Calculations on Ag₂LaYS₄ (silver lanthanum yttrium sulfide) (I-4m2, tetragonal) with DFT (r2SCAN) yield a hole effective mass mh* harmonically averaged over directions of 0.475 m0. With MEAM (force field), we obtain for L12 TiPt3 (Pm-3m) (-2% uniaxial strain along [110]) an energy difference ΔE with respect to the unstrained lattice of 4.824 meV atom⁻¹ and a stress along the uniaxial loading direction (positive for tension) of -5.221 GPa. Calculations on Zr₃SSe₃Te₂ (P3m1, trigonal) (under biaxial strain of +2.4% in the (0001) plane, other dimensions fixed) with r²SCAN+D3(BJ) (remark: doubtful: the gap is so narrow that the bands may be crossed or inverted) yield a computed band gap Eg of 0.08 eV. With DFT (r2SCAN), we obtain for Ba5Pt2Sn (I4/mcm) a K0 of 29 GPa. Calculations on MnCo₂Ga₃ intermetallic (P4/mmm, tetragonal) (pressure: 12 GPa) with rSCAN yield a DOS within ~0.2 eV of EF of 0.331 states/eV per atom, a spin polarization near EF of -0.64 % and a largest atomic spin magnetic moment of 2.557 Bohr magnetons. Calculations on Ag₇Cu intermetallic (C2/m, monoclinic) with GFN1-xTB (tight binding) yield a ΔE relative to P4/mmm of 5.13 meV atom⁻¹. With DFT (r2SCAN), we obtain for Y5Ti3N8 (R-3m) (on the lattice of Y5Zr3N8) a DOS within ~0.4 eV of EF of 0.323 states/eV per atom. Calculations on Rb₂CsNbO₄ (rubidium cesium niobium oxide) (I-42m, tetragonal) with SevenNet-0+D3(BJ) (machine-learned potential) yield a softest optical mode frequency at q = 0 (negative if unstable) of 43.99 1/cm. Calculations on Sr2CdF6 (Cmce) with evGW0@r²SCAN yield a computed band gap Eg of 8.36 eV. Calculations on Ag₇Ga₂ intermetallic (P-3m1, trigonal) with DFT-PBEsol yield an enthalpy of formation of -0.01 eV per atom. Calculations on Au₅Zn₃ intermetallic (P4/mmm, tetragonal) with MACE-MPA-0 (machine-learned potential) yield a V/N of 16.7 Å³ per atom. Calculations on RbMgInTe₂ (rubidium magnesium indium telluride) (Cmme, orthorhombic) with AM05 yield a DOS within ~0.2 eV of EF of 0.173 states/eV per atom. With PET-OMAD-S (machine-learned potential), we obtain for layered lithium niobite (+1.5% uniaxial strain parallel to [1-100]) an energy difference ΔE with respect to the unstrained lattice of 2.626 meV atom⁻¹ and a stress along the uniaxial loading direction (positive for tension) of 5.827 GPa. With hybrid DFT (HSE06), we obtain for TiGa₂F₈ (titanium gallium fluoride) (C2/m, monoclinic) a V/N of 13.7 Å³ per atom. With hybrid DFT (HSE06), we obtain for simple hexagonal silicon (P6/mmm, hexagonal) (P6/mmm starting geometry) a DOS within ~0.4 eV of EF of 0.297 states/eV per atom. With LAK, we obtain for MgScSi₆ (magnesium scandium silicide) (P4/mmm, tetragonal) (remark: doubtful: it includes the strain energy of another functional's geometry) an enthalpy of formation of 0.27 eV per atom. Calculations on Co₁₀CuNi intermetallic (Cm, monoclinic) with MS-B86bl yield a DOS within ~0.4 eV of EF of 0.833 states/eV per atom, a spin polarization near EF of -64.67 % and a largest atomic spin magnetic moment of 1.784 Bohr magnetons. With BEEF-vdW, we obtain for TiSSe (Cm) (remark: doubtful: it includes the strain energy of another functional's geometry) an enthalpy of formation of -1.09 eV per atom. Calculations on Ta₅W₃ intermetallic (Im-3m, cubic) with r²SCAN-L yield a DOS within ~0.2 eV of EF of 0.949 states/eV per atom. With LDA+SOC, we obtain for PtCu3 (Pmm2) (-3% uniaxial strain along [010]) a DOS within ~0.2 eV of EF of 0.344 states/eV per atom and an average electron speed at the Fermi level of 5.679 10⁵ m/s. With GAM, we obtain for Zr₄C₂AsSe (P-6m2, hexagonal) a computed band gap Eg of 0.00 eV. Calculations on IrMn3Ag2 (Pm) (-3% biaxial strain in the (001) plane, other dimensions held) with hybrid DFT (HSE06) yield a computed band gap Eg of 0.00 eV. With hybrid DFT (HSE06), we obtain for WNb₃S₇Te (Pm, monoclinic) a DOS within ~0.4 eV of EF of 0.373 states/eV per atom. Calculations on Sr₄GeSeBr₂ (P2/m, monoclinic) with PET-OMAD-S (machine-learned potential) yield a softest optical mode frequency at q = 0 (negative if unstable) of 51.41 1/cm.